Calculated properties

monoclinic WTi₄ (001) (P2₁/m), 6.9 Å thick film
functional: r2SCAN+SOC
work function φ: 3.28 eV

orthorhombic PdPtMo (110) (Imm2), 11.2 Å thick film
functional: PBEsol
work function φ: 5.22 eV

tetragonal CuZrGe₂ (P4/nmm)
functional: r²SCAN
unit-cell parameter a: 3.785 Å
c: 9.212 Å

Ga2BN2P (Imm2), (100) surface, 4.8 Å film
functional: PBEsol
electron affinity (EA): 4.63 eV

rhombohedral Ni₂PtSi₃ (R3m), Sn atom occupying a Si lattice site (site 1 of 3), on 1 of 12 sublattice sites
functional: r²SCAN
energy of substitution: 0.43 eV

Ca6Pt5Ag, (010) film, about 7 Å thick ({110} on the underlying cubic axes), with Sr for the outermost Ca
functional: HSE06
calculated VBM–CBM gap: 0.00 eV

cubic AlRhRuSi (110) (F4̄3m), 10.4 Å thick film
functional: LDA
DOS near EF (about ±0.2 eV): 0.370 states/eV per atom

hexagonal PdLa₂As₂ (P6₃/mmc)
functional: r2SCAN+SOC
DOS near EF (about ±0.4 eV): 0.214 states/eV per atom

Zr2Nb2Pd (I4/mmm), (101) surface, 6.5 Å film
functional: r²SCAN
γ_surf: 2.24 J/m²

tetragonal HgK₂GeSe₄ (I4̄2m)
functional: r²SCAN
unit-cell parameter a: 8.047 Å
c: 6.925 Å

vacancy-ordered double perovskite Cs2TeCl6 (Fm-3m), neutral Cl vacancy, 36-atom cell
functional: PBEsol
total magnetic moment per cell: 0.998 μ_B
maximum local spin moment: 0.340 μ_B

alpha-PbO2 (Pbcn), Li substituting for Pb, 1 in 8
functional: r2SCAN+rVV10
energy of substitution: 3.98 eV